First-principles data

Q: What does r²SCAN+rVV10 give for the reaction CH3* + H* → CH4(g) (recombinative desorption) at an adatom and the nearest rest atom (Ge-CH3 and Ge-H) on otherwise clean Ge(111)-2×2 with adatoms (1.66 nm² cell)?
A: The C-H distance at the transition state (a bond that the reaction forms) is 1.64 Å, the Ge-C distance at the transition state (a bond that the reaction breaks) is 2.53 Å, the Ge-H distance at the transition state (a bond that the reaction breaks) is 1.72 Å and the lower bound on the transition state's imaginary frequency is 1150 cm-1.

Q: What does r²SCAN ΔSCF on r²SCAN+rVV10 geometries give for a surface Si atom (bonded to 3 Si, and to Mo of the adsorbate; 0.2 Å below the adsorbate-free surface's top heavy atom; one of 2 alike) beside reacted MoCl5 (split into Cl3Mo (on Si) and 2 × Cl (on Si)) on clean Si(100)-p(2×2) with buckled dimers (θ = 0.85 nm⁻²) (remark: its lab check passed, but had no case like this; other products may be lower)?
A: The core-level Si 2p3/2 binding energy (from the vacuum level of the adsorbate-free surface, calibrated to one measured line) is 103.94 eV, the core-level Si 2p3/2 binding-energy shift (relative to the substrate's own line) is -0.30 eV, the initial-state part of the Si 2p3/2 shift (relative to the substrate's own line) is -0.13 eV and the final-state (screening) part of the Si 2p3/2 shift (relative to the substrate's own line) is -0.17 eV.

Q: What does PBEsol ΔSCF on r²SCAN+rVV10 geometries give for an N atom (in C8H27HfN4; bonded to H, 2 C and Hf; donating an H bond to O; one of 3 alike) of reacted Hf(NMe2)4 (turned into C8H27HfN4 (with H3 from the slab, on O)) on TiN(111) covered by 2/3 ML O + 1/3 ML OH, both on the N sites that continue the bulk lattice (θ = 0.62 nm⁻²) (remark: not checked against measurements; an idealized termination; other products may be lower; the hole is probably overscreened in this small cell)?
A: The core-level N 1s binding-energy shift (relative to N bonded to 2 C and Hf in gaseous Hf(NMe2)4, after adding the adsorbate-free surface's work function) is 1.38 eV.

Q: What does r²SCAN on HSE06 geometries give for Lu on Hf's site next to W on Hf's site in monoclinic HfO2 in P21/c (charge -1, spin 1, about C1 symmetry, nucleus: O with 1 W at 1.99 Å, 1 Hf at 2.03 Å and 1 Lu at 2.27 Å, 1.99 Å from the atom with the most spin) (remark: in a test radical the isotropic part was over 25% off the all-electron value)?
A: The isotropic ¹⁷O hyperfine coupling a is -3.39 MHz and the axial ¹⁷O hyperfine coupling b (A∥ = a + 2b) is -2.45 MHz.

Task: estimate the DD-PBE0 on HSE06 geometries result for a Mo_{i} center in GaN (charge +1, spin 1/2, about C3v symmetry, nucleus: N with 4 Ga at 1.93 to 2.07 Å and 1 Mo at 2.36 Å, 2.36 Å from the atom with the most spin, mean of 3 alike).
Answer: isotropic ¹⁴N hyperfine coupling a -2.92 MHz, axial ¹⁴N hyperfine coupling b (A∥ = a + 2b) 0.55 MHz, quadrupole coupling eQVzz/h of ¹⁴N 0.55 MHz and net spin on the atom (in its Voronoi cell) 0.009 electrons

Q: What does r²SCAN with HSE06 band edges give for a H_{i} center in ordered In0.5Al0.5P in P-4m2, tetragonal (remark: a lower state may be missing)?
A: The highest stable charge is 1 e and the lowest stable charge is -1 e.

Q: What does r²SCAN+rVV10 give for a free-standing (211) film of 5 cation layers cut from antipolar orthorhombic (Pbca) Hf0.5Zr0.5O2 (indexed on a 10.0 × 5.2 × 5.1 Å cell, Hf and Zr in alternate planes, with 4 × (O replaced by 2 F) on each face per 90 Å² cell) (remark: not checked against measurements)?
A: The spacing between cation layers 1 and 2 (counted from the face with the higher vacuum level) is 2.945 Å, the spacing between cation layers 2 and 3 (counted from the face with the higher vacuum level) is 2.944 Å, the spacing between cation layers 3 and 4 (counted from the face with the higher vacuum level) is 2.943 Å and the spacing between cation layers 4 and 5 (counted from the face with the higher vacuum level) is 2.946 Å.

Q: What does HSE06 give for a nearest-neighbor B_{C}–Ga_{Si} pair in 4H-SiC (minimum-energy configuration at every charge state) (remark: not checked against measurements)?
A: The lowest principal value of the elastic dipole (positive if it expands the crystal) (charge -1, Fermi level at the valence band top) is 6.5 eV, the middle principal value of the elastic dipole (positive if it expands the crystal) (charge -1, Fermi level at the valence band top) is 14.3 eV and the highest principal value of the elastic dipole (positive if it expands the crystal) (charge -1, Fermi level at the valence band top) is 18.7 eV.

Task: estimate the r2SCAN result for K migration by the vacancy mechanism in Pd2Si in P-62m (on Pd's site, paired with a vacancy of Pd) (remark: this method missed its lab check).
Answer: activation energy of diffusion at a fixed vacancy concentration 0.74 eV

Q: What does r2SCAN give for an O atom (bonded to 1 Ga and 2 Zn; 1.76 Å from the defect) at an O vacancy (charge +2; the missing O was bonded to 2 Ga and 1 Zn; nearest metals Zn at 2.0 Å, Ga at 2.2 Å, Ga at 2.9 Å, Zn at 3.3 Å and Ga at 3.5 Å) in amorphous Ga-Zn-O with Ga:Zn = 1:1 (remark: such values missed their lab check; a learned potential made the glass)?
A: The quadrupole coupling C_Q of ¹⁷O is 6.02 MHz and the field-gradient asymmetry η is 0.58.

Q: What does r²SCAN+rVV10 give for the etch step (*Ge)SiF3 + HF(g) + H2O(g) → *GeH + H2O(g) + SiF4(g) (HF breaking the last Si-Ge back bond, with H2O as the proton's relay; once the site has reacted with 2 HF) on Si0.5Ge0.5(100)-(2×1) surface, each dimer atom capped by one H (one Si at the site coordinated before the step to F at 1.58, 1.59 and 1.59 Å and Ge at 2.37 Å, 1.22 nm² simulation cell) (remark: one random arrangement of the alloy)?
A: The lower bound on the transition state's imaginary frequency is 53 cm-1.

Q: What does PBEsol give for Re randomly substituted for W in W in Im-3m, cubic (N_defects/N_sites = 6.0/100)?
A: The typical distance from Re to the nearest Re is 3.21 Å, the typical distance from Re to the nearest W is 2.71 Å and the typical distance from W to the nearest W is 2.71 Å.

Q: What does HISS give for a nearest-neighbor N_{O}–V_{Ga} pair in monoclinic Ga2O3 (Ga site: 4-fold O coordination, mean distance 1.84 Å, O site: 3-fold Ga coordination, mean distance 1.87 Å, net moment 1 μB (q = -1) and 0 μB (q = -2), metastable geometry for q = -1) (remark: one charge is never the lowest (negative U); such values missed their lab check)?
A: The vertical emission energy if radiative (electron capture at charge -1) is 0.52 eV and the vertical photoionization energy (electron release from charge -2) is 4.18 eV.

Q: What does rev-vdW-DF2 give for SiH3CH3 on iPr-amd-precovered Co/Si-terminated CoSi(100) (1.3 iPr-amd/nm²) (1.56 nm² cell, iPr-amd: N,N'-diisopropylacetamidinate) (remark: it may split as it lands)?
A: The longest Si-H bond length within the adsorbate is 1.78 Å.

Task: estimate the rev-vdW-DF2 result for N absorbed interstitially just under the Si-terminated (112) surface of WSi2 (tetragonal) (N coverage 4.8 atoms/nm² (4 per cell), most weakly bound atom at its most stable subsurface site within 2.15 Å of the surface, the rest staying adsorbed).
Answer: largest displacement of a host atom (in the cell, from all its N atoms together) 0.83 Å and strain energy of the host lattice (in the cell, from all its N atoms together) 2.45 eV

Q: What does r2SCAN give for an O atom (bonded to 3 In and 1 Zn; 3.51 Å from the defect) at an O vacancy (charge 0; the missing O was bonded to 3 In; nearest metals In at 1.7 Å, In at 2.1 Å, In at 3.4 Å, In at 3.6 Å and In at 3.8 Å) in amorphous In-Zn-O with In:Zn = 2:1 (remark: not checked against measurements; a learned potential made the glass; it may ionize in a larger cell; with the core hole its sign may differ)?
A: The initial-state O 1s binding-energy shift (relative to its element's mean in the defect-free film) is -0.34 eV and the initial-state O 1s binding-energy shift (relative to the same atom without the defect) is -0.09 eV.